First-principles data

compound; space group; system; method; density of electronic states g(E) within roughly 0.4 eV on either side of the Fermi level [states/eV per atom]
Sn3Ge4; P1; -; DFT-r2SCAN; 0.077
TaSnPt2Se8; Pm; neutral native Ta interstitial, 24 atoms per supercell; TM; 0.369